Crystal  Symmetry  System  Theory  Result
Sr4Zn4Sn19  I-43m  -  DFT (r2SCAN)  net magnetic moment μ 0.00 Bohr magnetons per atom
In1 Se4 Zr3  Pm-3m  -  DFT-PBEsol  shear modulus G 28 GPa; Young's modulus E 78 GPa
C2 Os1 Sc2  Pnma  -  r2SCAN+rVV10  B0 153 GPa
C1 Tl1 Zr2  R-3m  spin-orbit: if heavy  the Boltzmann equation for a metal (on r2SCAN's electron-phonon coupling, with PBEsol's spin-orbit correction)  intrinsic (phonon-limited) resistivity ρ at 300 K 16.67 uOhm cm; r2SCAN electron-phonon resistivity at 300 K in the lowest-resistivity direction, including any SOC correction 12.57 uOhm cm; ratio of worst-direction to best-direction resistivity in r2SCAN, after any SOC correction 3.83; electronic mean free path ℓ at T = 300 K from r²SCAN, with any spin–orbit coupling correction included 11.8 nm; Drude relaxation time at 300 K (r2SCAN, with any spin-orbit correction) 18.0 fs; r2SCAN resistivity of a square wire of width 8 nm at 300 K, including any spin-orbit correction 23.9 uOhm cm